1. interstitial N in a stack of amorphous Al2O3 between TiN(001) electrodes, 1.7 Å from the electrode's outer plane at interface 1, 8.6×10¹³ per cm²: LAK (remark: one site in one model; includes a wider rearrangement of the stack; another form of the defect shifts it differently; only its sign was checked against measurements) change in electron barrier height, ΔΦB,n (positive = higher EWF) 0.51 eV
2. Mg on Hf's site in a stack of monoclinic HfO2(010) between TiN(001) electrodes with 3.7 more O per nm², 3.2 Å from the electrode's outer plane at interface 1, in the monoclinic HfO2, at a site bonded to 6 O, 9.4×10¹³ per cm²: DFT (r2SCAN) (remark: one site in one model; only its sign was checked against measurements) change in electron barrier height, ΔΦB,n (positive = higher EWF) 0.21 eV
3. La on Hf's site in a stack of monoclinic HfO₂(001) between TaC(001) electrodes, 2.6 Å from the outermost atomic plane of the electrode at interface 1, coordinated by 1 C and 5 O, 7.5×10¹³ cm⁻²: DFT (r2SCAN) (remark: one site in one model; includes another atom's leaving its site; another form of the defect shifts it differently; only its sign was checked against measurements) change in electron barrier height, ΔΦB,n (positive = higher EWF) 0.37 eV
4. H on O's site in a stack of orthorhombic Hf0.5Zr0.5O2 between W(001) electrodes with 6.0 more O per nm², 1.2 Å from the electrode's outer plane at interface 1, at a site bonded to 1 W + 2 Zr, 7.5×10¹³ per cm²: LAK (remark: one site in one model; the defect moves or rebonds away from this site; includes another atom's leaving its site; includes a wider rearrangement of the stack; only its sign was checked against measurements) change in electron barrier height, ΔΦB,n (positive = higher EWF) -0.08 eV